With HSE06+D4, we obtain for orthorhombic In6P2Sb3As (space group Pmm2) (remark: doubtful: it includes the strain energy of another functional's geometry) an enthalpy of mixing ΔH_mix from the Pmm2 end members In3PAs2 and In3PSb2 of 15.30 meV per atom.